First-principles data

1. BiSiS3 (R-3): r²SCAN+rVV10 calculated band-gap energy 1.28 eV
2. BiHf7O16 (P1), (100) surface: DFT (r2SCAN) surface energy σ 1.18 J/m²
3. RbAlTi3O8 (Cm): DD-r²SCANH with spin-orbit coupling Eg^dir − Eg (DD-r2SCANH) 0.03 eV
4. CdSnF4 (Pnna): DFT-PBEsol density ρ 5.62 g/cm³, energy above the convex hull of competing phases 29 meV per atom
5. Ba3B2N4 (barium nitridoborate) (P212121): DFT (r2SCAN) shear modulus μ 23 GPa, tensile modulus 61 GPa
6. PaNF (R-3m): DFT (r2SCAN) density ρ 10.05 g/cm³, energy above the convex hull of competing phases 7 meV per atom, E_coh per atom 6.82 eV atom⁻¹
7. Zn20W6ON24Te (P3): DFT (r2SCAN) density ρ 7.34 g/cm³, energy above the convex hull of competing phases 45 meV per atom, E_coh per atom 4.22 eV atom⁻¹
8. Sr4Ca3Cd4Sb4Te5 (R-3m), (10-17)-oriented surface: r²SCAN+rVV10 (remark: perhaps lowered by a distortion) surface energy σ 0.72 J/m²
9. Ba2Bi2O5 (P21/c): r²SCAN+rVV10 bulk modulus B0 56 GPa
10. Sr5In (Pnma): DFT (r2SCAN) density ρ 3.09 g/cm³, energy above the convex hull of competing phases 19 meV per atom, E_coh per atom 2.11 eV atom⁻¹, density of states at the Fermi level 0.57 per eV per atom
11. Zn4BeS5 (I-4m2): DFT (r2SCAN) density ρ 3.87 g/cm³, energy above the convex hull of competing phases 22 meV per atom, E_coh per atom 3.45 eV atom⁻¹
12. Li2Pr2Ge3 (Cmcm): DFT (r2SCAN) bulk modulus B0 65 GPa
13. Zn2Sc3In5Sn2O18 (P-1): DFT (r2SCAN) donor level depth EC − ED (hydrogenic model) 25.5 meV, donor Bohr radius 19.5 Å, total (electronic + ionic) dielectric constant ε0 for screening of a point charge 14.5
14. CoSiTe (P21/c), (100)-oriented surface, spin polarization neglected: r²SCAN+rVV10 VBM depth below vacuum 5.06 eV
15. Ti2TaO6 (P42/mnm), (110)-oriented surface, slab: large: RPBE *CO adsorption energy ΔE from RPBE -0.19 eV
16. BaTe (barium telluride) (P-3m1): hybrid DFT (HSE06) calculated band-gap energy 2.16 eV
17. Ag6(SO4)(SeO4)F2 (F-43m): r²SCAN+rVV10 density ρ 6.07 g/cm³, energy above the convex hull of competing phases 40 meV per atom, E_coh per atom 3.57 eV atom⁻¹
18. NiSc3O6 (P-1): DFT (r2SCAN) calculated smallest direct gap 0.70 eV
19. FeNi24Ga4Ge3 (Pm-3m): DFT (r2SCAN) shear modulus μ 97 GPa, tensile modulus 251 GPa
20. Zn2Ti5O12 (C2/m): DFT (r2SCAN) bulk modulus B0 191 GPa
21. Be2InAsTe2 (Cmc21): hybrid DFT (HSE06) calculated smallest direct gap 2.53 eV, calculated energy gap including spin-orbit interaction 1.88 eV
22. Na3Cd2SbO6 (C2/m): hybrid DFT (HSE06) calculated band-gap energy 3.15 eV
23. CsYScThTe2 (P4mm), (001)-oriented surface, alt. termination: DFT (r2SCAN) surface energy σ 0.46 J/m²
24. CsBe6Si9P15 (Cm): r²SCAN+rVV10 density ρ 2.67 g/cm³, energy above the convex hull of competing phases 13 meV per atom, E_coh per atom 4.32 eV atom⁻¹